Calculated properties

According to r²SCAN, PdEu (No. 63) has a shear modulus μ of 22 GPa and a Young's modulus of 59 GPa.

According to r²SCAN, SnCoHf (No. 189) has a shear modulus μ of 80 GPa and a Young's modulus of 203 GPa.

At the r2SCAN+rVV10 level, Bi₂YO₄Cl (No. 123) shows a shear modulus μ of 45 GPa and a Young's modulus of 113 GPa.

At the GGA-PBE level, AlCuTi (No. 63) shows a shear modulus μ of 80.4 GPa and a Young's modulus of 198 GPa.

At the r2SCAN+rVV10 level, 2H-MoS₂ (No. 194) shows a shear modulus μ of 39.5 GPa and a Young's modulus of 96.5 GPa. Experimentally, it has a Young's modulus of 330 GPa (suspended thin sheets, average).

At the r²SCAN level, PbGeO₄ (No. 65) shows a shear modulus μ of 79 GPa and a Young's modulus of 207 GPa.

At the r²SCAN level, cubic Laves phase Co₂Hf shows a shear modulus μ of 90 GPa and a Young's modulus of 232 GPa.

At the r²SCAN level, SrCdGe (P63/mmc) (no spin) shows a shear modulus μ of 34 GPa and a Young's modulus of 81 GPa.

At the GGA-PBE level, V3MoSiB4 (Pmmn) shows a shear modulus μ of 208 GPa and a Young's modulus of 494 GPa.

According to r²SCAN, ScLaSi (No. 139) has a shear modulus μ of 43 GPa and a Young's modulus of 106 GPa.

At the r2SCAN+rVV10 level, inverse perovskite PbYb₃O shows a shear modulus μ of 51.6 GPa and a Young's modulus of 124 GPa.

At the r²SCAN level, Sc3ReC4 (Immm) shows a shear modulus μ of 136 GPa and a Young's modulus of 333 GPa.